Simulation summary

Formula, Space group, Functional, Result
Sc₈GeP₃Te₄, "R3̄m, no. 166", r2SCAN meta-GGA, Ge-site Vzz 0.77 ×10²¹ V/m²; germanium electric field gradient (EFG) asymmetry parameter 0.00; abs(CQ) for Ge 3.66 MHz; highest ν_NQR(Ge) 0.609 MHz; P-site Vzz -0.16 ×10²¹ V/m²; phosphorus electric field gradient (EFG) asymmetry parameter 0.77
Nb5B2Sb, I4/mcm, r2SCAN meta-GGA, lightness (L*) 77; colour parameter a* 0.00; CIE b* 5; chroma in the CIE L*a*b* colour space 5
Ta3Ru4, Pnma, r2SCAN meta-GGA, ρ × λ (worst axis) 46.1 ×10⁻¹⁶ Ω m²
NaYCu₂Sb₂, "P3̄m1, no. 164", r2SCAN meta-GGA, abs(CQ) for Sb 88.5 MHz; highest ν_NQR(Sb) 26.5 MHz